Calculated properties

Within PET-MAD-S 1.6 (machine-learned potential), YAu3Ge (P4mm) is found to have a GH of 27.53 GPa, an E_VRH of 76.13 GPa, a single-crystal elastic constant C11 of 137.8 GPa, a single-crystal elastic constant C12 of 73.61 GPa, a single-crystal elastic constant C13 of 103.0 GPa and a single-crystal elastic constant C33 of 164.2 GPa.
Within PET-OMat-S (machine-learned potential), Sb4 V1 (C2/c) is found to have a GH of 19.11 GPa, an E_VRH of 48.89 GPa, a Poisson's ratio (Voigt–Reuss–Hill average) of 0.279, a polycrystalline longitudinal sound velocity of 3.088 km/s, a vt (polycrystal) of 1.710 km/s and a Debye temperature (elastic) of 188.3 K.